Calculated properties

- MgHg₃RhNi in C2/m, P = 4 GPa: DFT (r2SCAN) longest distance from Ni to its first shell of neighbours 2.883 Å, change in volume -3.879 %
- Sc2Ni2Si in Immm: DFT (r2SCAN) longest distance from Ni to its first shell of neighbours 2.770 Å
- Mg₃Y₆Cu₂Ni in Cmmm: DFT (r2SCAN) longest distance from Ni to its first shell of neighbours 2.949 Å
- La₂NiZn in Amm2, +3% biaxial strain parallel to (001): DFT (r2SCAN) longest distance from Ni to its first shell of neighbours 3.257 Å, strain normal to the (001) plane -3.936 %
- NiPtAg2O4 in P2/m, +1.5% uniaxial strain along [010]: hybrid DFT (HSE06) longest distance from Ni to its first shell of neighbours 1.903 Å, mean transverse strain -0.339 %
- Nb₈Ni₃Ru in C2/m, -2% biaxial strain parallel to (001): DFT (r2SCAN) longest distance from Ni to its first shell of neighbours 2.833 Å, strain normal to the (001) plane 2.247 %
- CoNi3Cu2Sn2 in Fmmm: DFT (r2SCAN) longest distance from Ni to its first shell of neighbours 2.696 Å
- BaNiO₂ in Cmcm: hybrid DFT (HSE06) longest distance from Ni to its first shell of neighbours 1.874 Å